{"formula": "ordered Hf0.8Ti0.2N", "sg": "R-3m", "case": "interstitial As (As_i)", "xc": "r2SCAN", "relaxation volume of one As interstitial [Å^3]": 29.3, "change in total cell magnetisation on addition of one arsenic atom [μB]": 0.00}